At the r2SCAN+rVV10 level, the band of the skeletal bend at Mo bonded to five C and O (mixed with the skeletal bend at C bonded to Mo and O; 2 modes per cell) at the reacting site after the step Mo(CO)6 → Mo(CO)5* + CO on hydroxylated α-cristobalite SiO2(101) (single silanols, 4.9 OH/nm²) (supercell cross-section 1.6 nm²) (remark: the product may have lower forms) shows a relative weight of the specified vibration in the band of 47 %.